First-principles data

compound & case & method & remark & result \\
\hline
an extra He atom in amorphous Ta2N & mean over cells & r²SCAN & not checked against measurements; a cell of the glass isn't fully settled; the settled glass's own saddles weren't calculated, which makes the barrier unsure; one hop may have a higher saddle; a learned potential made the glass & zero-point correction to the activation energy of permeation (from He gas) 0.09 eV \\
gaseous CoCp(CO)(thf) & name: carbonyl(cyclopentadienyl)(tetrahydrofuran)cobalt & r2SCAN-D4//ωB97X-D3(BJ) & not checked against measurements; a ground state's spin is unsure & VIE 6.21 eV; adiabatic ionization energy 5.70 eV; adiabatic electron affinity (anion is a weakly bound complex of fragments) 0.95 eV \\